- MgZnS2 (I-42d): r2SCAN computed band gap 3.39 eV
- K3OBr (Pm-3m): r2SCAN computed band gap 1.35 eV
- Ga2AlBN4 (P3m1): vdW-DF3-opt1 computed band gap 2.80 eV
- ordered CdS0.4Se0.6 (R3m), +1% (0001) biaxial strain, out-of-plane dimension fixed: HSE06 computed band gap 1.51 eV
- calcium cobalt oxide (CaCo2O6) (P-31m), +2.25% strain along the [11-20] axis, no transverse cell relaxation: HSE12s (remark: doubtful) computed band gap 1.88 eV
- CrB-type YCo: HSE06 computed band gap 0.00 eV
- Rh-Al compound RhAl5 (P-62m): HISS computed band gap 0.00 eV
- HgZn3Se2Te2 (R3m): HSE06 computed band gap 0.47 eV
- lanthanum scandium nitride (LaSc3N4) (P-43m): r2SCAN+rVV10 computed band gap 2.43 eV
- MgZnCd2S3Se (Cm): PBEsol computed band gap 1.45 eV
- CuAl2-type AgIn2, 1 GPa: vdW-DF-cx computed band gap 0.00 eV; vs expt.: AgIn2 (C16, I4/mcm) at ambient pressure: band gap 0 eV (a metal, no gap)
- Ir-Cu-Al compound IrCuAl2 (Cmme): HISS computed band gap 0.00 eV